Simulation summary

| crystal | space group | system | theory | remark | formation energy E$_f$ [eV] |
|---|---|---|---|---|---|
| Nb$_4$AlGeC$_2$ | P$\bar{6}$m2, hexagonal | neutral antisite Nb on the Ge sublattice (NbGe), 32-atom cell, from the pure elements | HSE06 | doubtful: it includes the strain energy of another functional's geometry | 1.74 |
| ScZn$_2$Ge | P4/mmm, tetragonal | neutral H in an interstitial position ($\mathrm{H_{i}}$), 32-atom cell, from the pure elements | optPBE-vdW | doubtful: it includes the strain energy of another functional's geometry | 0.45 |